We ran GGA-PBE on the (100) surface of GaAl4As5 (Imm2) (8.1 Å film) and found that its surface energy is 0.68 J/m².
We ran rigid-ion Morse (force field) on the (101̄1) surface plane of scandium sesquioxide (Sc₂O₃) (R3̄c, no. 167) (8.8 Å film) and found that its surface energy is 2.12 J/m².
We ran GGA-PBEsol on the (10-10) surface of wurtzite HgS (P63mc) (3.6 Å film) and found that its surface energy is 0.17 J/m².
We ran GGA-PBE on a (112̄0)-oriented CdZrCSe surface (P3m1, no. 156) (6.0 Å film) and found that its surface energy is 0.41 J/m².
When a (010)-oriented HfTiN surface (Cmmm, no. 65) (14.9 Å film) is calculated with PET-MAD-S 1.6 (machine-learned potential), the surface energy is 2.72 J/m².
When a (100)-oriented B27 titanium monosilicide surface (9.6 Å film) is calculated with DFT-LDA, the surface energy is 2.73 J/m².
When a (010)-oriented Cd₂ZnS₂Se surface (Imm2, no. 44) (8.3 Å film) is calculated with GGA-PBE, the surface energy is 0.33 J/m².
We ran GGA-PBEsol on a (112̄0)-oriented GaAl₂N₃ surface (P3m1, no. 156) (7.8 Å film) and found that its surface energy is 2.27 J/m².
We ran SevenNet-l3i5 (machine-learned potential) on a (001)-oriented InGaBi₂ surface (P4₂/nmc, no. 137) (9.9 Å film) and found that its surface energy is 0.11 J/m².
When a (100)-oriented C54 titanium disilicide surface (Fddd, no. 70) (7.2 Å film) is calculated with GGA-PBE, the surface energy is 2.08 J/m².
We ran PBEsol+D3(BJ) on a (001)-oriented rutile germanium(IV) oxide surface (P4₂/mnm, no. 136) (7.2 Å film) (remark: doubtful: it includes the strain energy of another functional's geometry) and found that its surface energy is 2.64 J/m².
We ran EAM (force field) on a (010)-oriented WMo₂ surface (Fmmm, no. 69) (11.2 Å film) and found that its surface energy is 2.31 J/m².
When a (112̄0)-oriented B₂NP surface (R3m, no. 160) (8.7 Å film) is calculated with optB88-vdW (remark: doubtful: it includes the strain energy of another functional's geometry), the surface energy is 0.61 J/m².
When a (110)-oriented antifluorite dilithium sulfide surface (6.0 Å film) is calculated with GGA-PBE, the surface energy is 0.52 J/m².
When a (111)-oriented vacancy-ordered double perovskite caesium hafnium chloride surface (5.9 Å film) is calculated with GGA-PBEsol, the surface energy is 0.06 J/m².
We ran GGA-PBE on a (100)-oriented monoclinic AlGaO₃ surface (5.9 Å film) (remark: doubtful: it includes the strain energy of another functional's geometry) and found that its surface energy is 0.38 J/m².
We ran optB88-vdW on a (010)-oriented IrCuGe₂ surface (Pnnm, no. 58) (9.8 Å film) (remark: doubtful: it includes the strain energy of another functional's geometry) and found that its surface energy is 1.31 J/m².
When the (100) surface of CuBiOTe (P4/nmm) (6.1 Å film) is calculated with GGA-PBE, the surface energy is 0.35 J/m².
When a (010)-oriented LiCaN surface (Pnma, no. 62) (7.3 Å film) is calculated with MACE-MPA-0 (machine-learned potential), the surface energy is 0.97 J/m².
When a (112̄0)-oriented MgZn₂S₃ surface (P3m1, no. 156) (7.7 Å film) is calculated with SevenNet-l3i5 (machine-learned potential), the surface energy is 0.49 J/m².
When a (112̄0)-oriented Ga₃PAsSb surface (P3m1, no. 156) (8.1 Å film) is calculated with optB88-vdW (remark: doubtful: it includes the strain energy of another functional's geometry), the surface energy is 0.61 J/m².
When a (101̄0)-oriented CoFe surface (R3̄m, no. 166) (4.3 Å film) is calculated with MEAM (force field), the surface energy is 2.28 J/m².
When a (100)-oriented PbSn₄SeTe₄ surface (I4mm, no. 107) (9.0 Å film) is calculated with PET-MAD-S 1.6 (machine-learned potential), the surface energy is 0.20 J/m².
We ran PET-OMat-S (machine-learned potential) on a (010)-oriented Ti₃MoN₂ surface (Imm2, no. 44) (4.2 Å film) and found that its surface energy is 1.77 J/m².